* gas-phase dissociative ionization e⁻ + InMe3(CO) → InMe2(CO)⁺ + CH3 + 2 e⁻: ωB97M-V//ωB97X-D3(BJ) (remark: not checked against measurements) thermochemical threshold E$_{th}$(0 K) 8.36 eV
* Be-doped rock-salt MgO (2 Be replacing Mg in 16 formula units), single quasirandom cell, (111) film, biaxial strain ε$_∥$ = +2%, SG P1: r²SCAN+rVV10 (remark: not checked against measurements) calculated E$_g$ 5.14 eV
* isolated system of one neutral molybdenum atom and one neutral technetium atom, lowest-lying state found, central collision (b = 0), energy in the centre-of-mass frame: scalar-relativistic r²SCAN (remark: not checked against measurements; r2SCAN's free Tc atom has a configuration that isn't the lowest in CCSD(T)) internuclear separation at closest approach for E = 1 eV 1.637 Å, internuclear separation at closest approach for E = 3 eV 1.583 Å, internuclear separation at closest approach for E = 10 eV 1.474 Å, internuclear separation at closest approach for E = 30 eV 1.319 Å, internuclear separation at closest approach for E = 100 eV 1.107 Å, internuclear separation at closest approach for E = 300 eV 0.902 Å
* C diffusion along the (10-12)[1-210] symmetric tilt grain boundary in hcp Ru: RPBE (remark: the same calculation in r2SCAN missed its lab check) C_i migration barrier, [1-210] direction 0.77 eV, C_i migration barrier, [10-1-1] direction 1.94 eV